At the LDA level, the (001) surface of PbCl2-type ThS2 [Pnma] (8.6 Å film) shows an IP of 6.88 eV. At the PBEsol level, α-quartz GeO2(0001) [P3_221] (7.6 Å film) shows an IP of 8.25 eV.